According to r²SCAN, MnMo in Pm$\bar{3}$m, no. 221 has a largest atomic moment of 2.74 μB, a magnetisation of 0.58 T and a size of the spin polarisation at Fermi level of 49 %.
As measured, Ca(OH)2 (P-3m1) has a formation enthalpy of -987 kJ/mol, or -2.05 eV/atom (298 K). According to r2SCAN+rVV10, Ca(OH)2 in R-3m has a formation energy of -2.03 eV per atom.
At the r2SCAN, of the electrons alone level, F$_8$HfLi$_2$Sr in I$\bar{4}$, no. 82 shows a refractive index of 1.489 and a birefringence of 0.024.
According to r²SCAN, sodium metaaluminate in Pna2$_1$, no. 33 has an electronic permittivity of 2.49, a lowest optical vibration of 128 cm⁻¹, a highest vibration at Γ, with the longitudinal shift of 922 cm⁻¹ and a polar coupling factor 1/ε∞ − 1/ε0 of 0.220.
According to GGA-PBEsol, Nb2In7C in P-3m1 has a volume of 21.2 Å³ per atom.
At the r²SCAN level, GaSr in Pm$\bar{3}$m, no. 221 shows a density of 4.42 g/cm³, an energy above competing phases of 106 meV/atom, a cohesive energy of 2.71 eV/atom and a states at Fermi level of 0.13 per eV per atom.
According to r²SCAN, CaZn$_{12}$ in I4/mmm, no. 139 has a formation energy of -0.15 eV per atom.
According to vdW-DF-cx, Br$_2$Ga$_2$Hg$_3$Te$_5$ in Amm2, no. 38 has a formation energy of -0.29 eV per atom.
At the HSE level, As$_2$BeK$_2$Rb$_2$ in R$\bar{3}$m, no. 166 shows a calculated band gap of 1.50 eV.
At the r²SCAN level, KPd3HgS2 in R-3m shows a formation energy of -0.57 eV per atom.
According to r2SCAN+rVV10, BiNa$_2$Rb in Pmmn, no. 59 has a magnetic moment of 0.00 μB per atom.
At the an independent-particle absorption spectrum (r2SCAN+rVV10, shifted to HSE06's gap) level, B$_2$CN$_2$ in Cm, no. 8 shows a birefringence at 589 nm of 2.522, a refractive index at 589 nm of 3.00 and a calculated height of the onset of absorption above the band gap of 0.05 eV.